Calculated properties

stannous oxide [Cmcm, no. 63]; DFT-PBE; ΔHf: -1.11 eV per atom; vs observed: SnO (P4/nmm): formation enthalpy = -285.8 kJ/mol, or -1.481 eV/atom (298 K)
LuB [Fm-3m], no spin; DFT (r2SCAN); ΔHf: 0.19 eV per atom
Li3In2AlSn3 [P3m1, no. 156]; DFT (r2SCAN); ΔHf: -0.27 eV per atom
ThTi2Si2C [P4/mmm]; DFT-PBE; ΔHf: -0.79 eV per atom
NaNbS2 [P63/mmc, no. 194]; DFT-PBE; ΔHf: -1.25 eV per atom
sodium ferrite [I-42d, no. 122]; r2SCAN+U; ΔHf: -1.78 eV per atom; vs observed: NaFeO2 (orthorhombic, Pna21): formation enthalpy = -698.3 kJ/mol (298 K)
CuNiS6 [P2/m, no. 10]; r2SCAN+rVV10; ΔHf: -0.20 eV per atom
MnPt3O7 [R-3, no. 148]; r2SCAN+U+rVV10; ΔHf: -0.83 eV per atom
Cu2PdF6 [P21, no. 4]; DFT (r2SCAN); ΔHf: -1.67 eV per atom
B7Se2 [C2, no. 5]; r2SCAN+rVV10; ΔHf: -0.10 eV per atom
Li10Be2O7 [P1]; DFT-PBE; ΔHf: -1.99 eV per atom
Ca2Rh6B3 [P-6m2, no. 187]; DFT (r2SCAN); ΔHf: -0.60 eV per atom
LiThFeH5 [P-4m2, no. 115]; DFT (r2SCAN); ΔHf: -0.41 eV per atom
UPdAs [P63/mmc, no. 194]; DFT (r2SCAN); ΔHf: -0.91 eV per atom
LaGaSi [I41md, no. 109]; DFT-PBE; ΔHf: -0.72 eV per atom
NiMoO3 [P-1]; r2SCAN+U; ΔHf: -1.64 eV per atom
SrPdF4 [I4/mcm, no. 140]; DFT (r2SCAN); ΔHf: -2.84 eV per atom
NaAcTeF2 [R-3m, no. 166]; hybrid DFT (HSE06); ΔHf: -2.94 eV per atom
I-copper(I) tetrathiomolybdate [I-42m, no. 121]; r2SCAN+rVV10; ΔHf: -0.52 eV per atom
Ba2ThHfO6 [C2/m, no. 12]; DFT (r2SCAN); ΔHf: -3.62 eV per atom
GdMg2Pd [Cmcm, no. 63]; DFT-PBE; ΔHf: -0.52 eV per atom
FeZrCl6 [C2/c, no. 15]; r2SCAN+U+rVV10; ΔHf: -1.76 eV per atom
PdZrF6 [R-3, no. 148]; DFT (r2SCAN); ΔHf: -3.02 eV per atom
CaAl2SiO6 [C2, no. 5]; DFT (r2SCAN); ΔHf: -3.29 eV per atom; vs observed: CaAl2SiO6 (Ca-Al pyroxene, C2/c): formation enthalpy = -3279 kJ/mol (298 K)
KFe2Se2 [C2/m, no. 12]; r2SCAN+rVV10; ΔHf: -0.67 eV per atom
Mg7Ag13 [P2/m, no. 10]; DFT (r2SCAN); ΔHf: -0.13 eV per atom
Hg2MnBr6 [P-31m, no. 162]; r2SCAN+U+rVV10; ΔHf: -0.76 eV per atom
La2InCrO6 [P21/c, no. 14]; DFT-PBE; ΔHf: -2.60 eV per atom
tantalum pentafluoride [I4/mmm, no. 139]; r2SCAN+rVV10; ΔHf: -3.38 eV per atom; vs observed: TaF5 (C2/m): formation enthalpy = -1902 kJ/mol (298 K)
ordered Rb1.5Li1.5Sb [R-3m, no. 166]; r2SCAN+rVV10; ΔHf: -0.60 eV per atom
Rb2Pd3F12 [P-4, no. 81]; DFT (r2SCAN); ΔHf: -1.83 eV per atom
MnRhGe [P-62m, no. 189]; DFT (r2SCAN); ΔHf: -0.53 eV per atom